DFT results

## Zr2TiSe3Te3 [Cm], Br substituting for Se (next to 3 Zr), 1 in 9
LDA results
D(E) averaged from about 0.4 eV below to about 0.4 eV above EF: 0.410 states/eV per atom

## NaLiMnBr2Cl2 [Pm]
GGA-PBEsol results
remark: doubtful
conduction-band effective mass: 2.07 m_e

## In2S3 [Fddd], neutral In vacancy (site 1 of 2), 40-atom cell, S-rich
r²SCAN results
defect formation energy: 3.64 eV

## NiAs-type MgTe, Se dopant on a Mg site, 1 in 24
HSE results
calculated largest energy gap near the Fermi level: 1.282 eV
calculated gap between the highest occupied and lowest unoccupied levels: 1.282 eV
experimental value: undoped MgTe (phase not stated): band gap = 3.49 eV

## SrCa3Rh [P-1], (001) surface, 14.1 Å film
SCAN+rVV10 results
calculated band-gap energy: 0.00 eV

## Li2HOCl [P4mm]
LDA results
harmonic average of the effective mass of holes over crystal directions: 1.217 m_e
arithmetic mean of the Voigt and Reuss shear moduli: 19.97 GPa
E_VRH: 51.52 GPa
elastic stiffness coefficient c11: 75.83 GPa
elastic stiffness coefficient c12: 59.06 GPa

## Ti-Co-Al compound TiCoAl [Cmcm]
optB86b-vdW results
remark: doubtful: it includes the strain energy of another functional's geometry
ΔEf: -0.50 eV per atom

## ordered W0.6Mo0.4Si2 [I4/mmm], As dopant on a Si site (site 3 of 5), 5% As
r²SCAN results
D(E) averaged from about 0.4 eV below to about 0.4 eV above EF: 0.144 states/eV per atom

## CdO (cadmium oxide) [P63/mmc], (0001)-oriented surface, 9.5 Å film
HSE results
conduction band minimum below the vacuum level: 4.31 eV

## Ni-Sn compound NiSn4 [P4/nbm]
PBEsol+SOC results
D(E) averaged from about 0.4 eV below to about 0.4 eV above EF: 0.479 states/eV per atom

## B1 PbTe, Nb dopant on a Pb site, 1 in 16
TM results
remark: doubtful: the moment doesn't fit the electron count, so bands are partly filled on this k-mesh
total spin moment per cell: 2.871 μ_B
largest local magnetic moment (spin contribution): 1.919 μ_B

## Ge3As2Sb [C2/m]
PET-OMat-S+D3(BJ) (machine-learned potential) results
ΔEf: 0.04 eV per atom

## Ti-Au-Al-In compound Ti4Au4Al3In [Imm2]
r²SCAN results
bulk modulus B0: 139 GPa

## BaPbHf2O6 (barium lead hafnium oxide) [Fm-3m]
HSE results
average volume per atom: 14.3 Å3/atom

## KGaSe2 [C2/c], As substituting for Se, 1 in 16
GGA-PBEsol results
total spin moment per cell: 1 μ_B
largest local magnetic moment (spin contribution): 0.373 μ_B

## Mo-Rh-Ni compound Mo2RhNi [Pmmm], (110)-oriented surface, 11.0 Å film
PET-OMat-S (machine-learned potential) results
E_surf: 2.25 J/m^2

## ordered GaSe0.75S0.25 [Pmc21], As dopant on a Se site (site 3 of 3), 1 in 12
r²SCAN+D3(BJ) results
energy of substitution: 1.77 eV

## Fe6SiSnGe [P-6]
GGA-PBEsol results
ρ: 8.106 g/cc
mean nearest-neighbour (NN) spacing: 2.381 Å
lattice parameter a: 6.549 Å
lattice constant c: 3.058 Å
average nearest-neighbor distance around Ge (CN = 9): 2.452 Å
average nearest-neighbor distance around Sn (CN = 9): 2.617 Å

## ZrSnTe4 (zirconium tin telluride) [Imma]
MACE-MPA-0 (machine-learned potential) results
remark: without LO-TO splitting
highest Γ-point phonon frequency: 157 cm-1

## SrAgBiSe3 [P21/m], neutral Se vacancy (next to 1 Ag, 2 Bi and 3 Sr), 24-atom cell
LDA results
calculated largest energy gap near the Fermi level: 0.963 eV
calculated gap between the highest occupied and lowest unoccupied levels: 0.963 eV

## Pd-In compound Pd3In [Pm-3m], (311)-oriented surface, 3.6 Å film
GGA-PBEsol results
D(E) averaged from about 0.2 eV below to about 0.2 eV above EF: 0.953 states/eV per atom

## Ti4AlN3 MAX phase, Fe dopant on a Ti site (6-fold site), 12.5% Fe
LDA results
remark: doubtful: the moment doesn't fit the electron count, so bands are partly filled on this k-mesh
calculated gap between the highest occupied and lowest unoccupied levels: 0.000 eV

## Ta-Au-Al compound Ta2AuAl [P4/mmm], (110)-oriented surface, 8.1 Å film
HSE results
calculated band-gap energy: 0.00 eV

## RbTbS2 (rubidium terbium sulfide) [R-3m]
HSE results
calculated band-gap energy: 3.34 eV

## InGa2As2Sb(100) slab [I-4m2], 4.2 Å film
LDA results
VBM depth below vacuum: 4.94 eV

## Zr2PtSi2 (zirconium platinum silicide) [P4/mbm], Au dopant on a Pt site, 1 in 6
LDA results
remark: doubtful: it includes the strain energy of another functional's geometry
energy of substitution: 1.37 eV

## Cr3C2 (chromium carbide) [R-3c], (0001)-oriented surface, 6.8 Å film
HSE results
calculated band-gap energy: 0.46 eV
experimental value: bulk Cr3C2 (Pnma): band gap = 0 eV (metallic, no gap)

## Sr-Au-Ga compound Sr5Au2Ga [Fmmm], Cd dopant on a Ga site, 1 in 4
mBEEF results
D(E) averaged from about 0.4 eV below to about 0.4 eV above EF: 0.743 states/eV per atom

## TiMoMn4 [F-43m], Fe substituting for Mn, 1 in 16
r²SCAN results
lattice parameter a: 6.643 Å
doped-site bond distance d_avg, averaged over the 6 nearest neighbours: 2.361 Å
relative change in volume per atom: -0.205 %

## AgBiTe2 (silver bismuth telluride) [R-3m]
GGA-PBEsol results
D(E) averaged from about 0.4 eV below to about 0.4 eV above EF: 0.238 states/eV per atom

## Cd2Zn3Se5 [I-4m2]
LDA results
calculated band-gap energy: 0.57 eV

## Ta-V-Co compound TaV3Co2 [Fmm2]
HSEsol results
average volume per atom: 12.7 Å3/atom